Calculated properties

ScCo2In in P4/mmm, neutral indium antisite on the scandium site (InSc), 32-atom supercell, referenced to the pure elements by r2SCAN+SOC → energy of formation 1.3 eV
ScPt9Sn2 in P4/mmm, neutral Pt vacancy (site 4 of 4), 24-atom cell, from the pure elements by PBEsol → energy of formation 1.4 eV
MoReS2Te2 in Imm2, neutral vacancy on the molybdenum sublattice (VMo), 24-atom supercell, referenced to the pure elements by r2SCAN → energy of formation 2.9 eV
InCrGaF6 in C2, neutral gallium self-interstitial (Ga_i), 27-atom supercell, referenced to the pure elements by PBEsol → energy of formation 1.0 eV
NbMoS2Se2 in Imm2, neutral vacancy on the selenium sublattice (VSe) (next to 3 Mo), 24-atom supercell, referenced to the pure elements by LDA (remark: doubtful: it includes the strain energy of another functional's geometry) → energy of formation 3.5 eV
Sc4CoSb in C2/c, neutral scandium antisite on the antimony site (ScSb), 24-atom supercell, referenced to the pure elements by r2SCAN → energy of formation 3.4 eV
In6NAs5 in Cm, neutral hydrogen at an interstitial site (H_i), 36-atom supercell, referenced to the pure elements by LDA (remark: doubtful: it includes the strain energy of another functional's geometry) → energy of formation -0.3 eV
ordered GaP0.375As0.5Sb0.125 in Pm, neutral phosphorus antisite on the arsenic site (PAs) (site 3 of 4), 32-atom supercell, referenced to the pure elements by HSE06 (remark: doubtful: it includes the strain energy of another functional's geometry) → energy of formation -0.1 eV